Calculated properties

Q: What does r²SCAN give for Ba₂GePt₄Sn₃ [P-4m2]?
A: The dNN(Pt–Ge) is 2.66 angstrom, the dNN(Pt–Sn) is 2.66 angstrom and the dNN(Ba–Sn) is 3.52 angstrom.

Q: What does r²SCAN give for CuHf₂Rh [P4/mmm]?
A: The per-atom electron population of the occupied Hf(5d) states is 3.0, the centroid of the occupied Hf 5d PDOS (EF = 0) is -2.69 eV, the per-atom electron population of the occupied Rh(4d) states is 8.3, the centroid of the occupied Rh 4d PDOS (EF = 0) is -3.35 eV, the per-atom electron population of the occupied Cu(3d) states is 9.6 and the centroid of the occupied Cu 3d PDOS (EF = 0) is -3.53 eV.

Q: What does r²SCAN+U give for BaCCoF₂O₃ [P6₃]?
A: The stiffness coefficient c11 is 132 GPa, the stiffness coefficient c12 is 73.0 GPa, the stiffness coefficient c13 is 37.3 GPa, the stiffness coefficient c33 is 81.8 GPa and the stiffness coefficient c44 is 32.4 GPa.

Q: What does r²SCAN give for LaScSe₂ [R3m]?
A: The L* (CIELAB colour) is 52, the CIELAB red-green coordinate a* is 17, the b* coordinate in CIELAB colour space is 12 and the chroma C* is 20.

Task: estimate the r²SCAN result for AuInPt₄ [P2₁/m].
Answer: density of states at the Fermi level with spin-orbit coupling 0.60 per eV per atom

Task: estimate the r²SCAN+rVV10 result for AlBa₂GeP [P2₁/m].
Answer: average QTAIM charge of Ba 1.30 e, average QTAIM charge of Al 1.45 e, average QTAIM charge of Ge -2.07 e and average QTAIM charge of P -1.98 e

Task: estimate the r²SCAN+rVV10 result for BaPtAs [P213].
Answer: ε2 at 0.5 eV excluding the intraband (Drude) term 45, ε2 at 0.75 eV excluding the intraband (Drude) term 39, ε2 at 1 eV excluding the intraband (Drude) term 15, ε2 at 1.25 eV excluding the intraband (Drude) term 10, ε2 at 1.5 eV excluding the intraband (Drude) term 10 and ε2 at 2 eV excluding the intraband (Drude) term 12

Q: What does HSE give for SrTeS3 [Pna21]?
A: The calculated energy band gap is 2.01 eV.